We ran rVV10 on ZrHf2SSe5 (P3m1) (+1% uniaxial strain along [0001], other dimensions held) and found that its lowest optical phonon frequency at Γ (imaginary shown as negative) is 16.92 1/cm.

When Hg4Pb2S3Te3 (P3m1, trigonal) is calculated with PET-MAD-S 1.6 (machine-learned potential), the lowest optical phonon frequency at Γ (imaginary shown as negative) is -31.99 1/cm.

We ran vdW-DF-cx on Cu2LuTl (Fm-3m, cubic) and found that its lowest optical phonon frequency at Γ (imaginary shown as negative) is 120.0 1/cm.

When CaPd2Si2 (I4/mmm, tetragonal) is calculated with PBE, the lowest optical phonon frequency at Γ (imaginary shown as negative) is 107.8 1/cm.

When HfS6Sn2 (P-3m1, trigonal) is calculated with PBE+D3(BJ), the lowest optical phonon frequency at Γ (imaginary shown as negative) is 20.45 1/cm, the average ε∞ is 8.152 and the mean long-wavelength refractive index is 2.855.

We ran EAM (force field) on Ag3Ni (Pmm2, orthorhombic) and found that its lowest optical phonon frequency at Γ (imaginary shown as negative) is 76.59 1/cm.

When CsH6TiTl (P3m1, trigonal) is calculated with PBE, the lowest optical phonon frequency at Γ (imaginary shown as negative) is 46.71 1/cm.

We ran PBEsol on A-type O3Y2 (P-3m1, trigonal) (biaxially strained by +3% in the (11-20) plane) and found that its lowest optical phonon frequency at Γ (imaginary shown as negative) is 131.2 1/cm and its average ε∞ is 4.482. When unstrained O3Y2 (Ia-3) is measured, the electronic permittivity is 3.72 (square of refractive index).

When CsLaS2 (R-3m) is calculated with PBEsol, the lowest optical phonon frequency at Γ (imaginary shown as negative) is 55.33 1/cm.

We ran PBE on LiNbO3 (R3m, rhombohedral) and found that its lowest optical phonon frequency at Γ (imaginary shown as negative) is 153.7 1/cm and its average ε∞ is 4.766. As measured, LiNbO3 (R3c) has an electronic permittivity of 4.5 (single crystal, at 1060 nm, square of refractive index at 1.06 um).

We ran PET-OMat-S (machine-learned potential) on Co3Pd3In2Bi2 (Pmm2) and found that its lowest optical phonon frequency at Γ (imaginary shown as negative) is 27.42 1/cm.

We ran MACE-MPA-0 (machine-learned potential) on CoW7 (Cmmm, orthorhombic) and found that its lowest optical phonon frequency at Γ (imaginary shown as negative) is 98.10 1/cm.

When Ag3In (P-3m1, trigonal) (biaxially strained by +2.4% in the (0001) plane) is calculated with LDA, the lowest optical phonon frequency at Γ (imaginary shown as negative) is 56.91 1/cm.

We ran PET-OMAD-S (machine-learned potential) on cuprite (Cu2O) (biaxially strained by -1.2% in the (111) plane) and found that its lowest optical phonon frequency at Γ (imaginary shown as negative) is 30.63 1/cm.

We ran PET-OMat-S (machine-learned potential) on Au4GaSb (R3) and found that its lowest optical phonon frequency at Γ (imaginary shown as negative) is -28.10 1/cm.

We ran PBE on Ge2TiV (Pmm2, orthorhombic) and found that its lowest optical phonon frequency at Γ (imaginary shown as negative) is 83.59 1/cm.